Simulation summary

At the r2SCAN level, In2STe in No. 69 ((001) in-plane biaxial strain of +1%) shows a lattice constant a of 7.055 Å, a b of 11.87 Å, a lattice constant c of 11.69 Å, a calculated density of 5.287 g cm⁻³, an average nearest-neighbor distance of 2.839 Å and a d_min(Te–first shell) of 2.827 Å.
According to PET-OMat-S (machine-learned potential), MgAg6Cl8 in Fm-3m has a mean atomic volume of 23 Å³/atom.